Simulation summary

Compound & Space group & Case & Theory & Result \\
\hline
Sr₂FeIr₄Ge₃ & P-4m2 & - & DFT (PBEsol) & volume per atom 18.2 Å³/atom \\
C12H10Cl2HgN2O4 & P-1 & -1.5% biaxial strain in the (001) plane & HSE06+D3 & calculated bandgap 3.69 eV \\